At the BEEF-vdW level, MnNbLaGe₂ [I4̄m2] shows a density of states within about 0.2 eV of the Fermi level of 0.662 states/eV per atom, a spin polarisation near the Fermi level of 26.81 % and a largest spin moment on one atom of 2.765 μB.

According to r2SCAN+SOC, the (110) surface of Sn3Te [P4/mmm] (12.3 Å film) has a calculated band gap of 0.0 eV.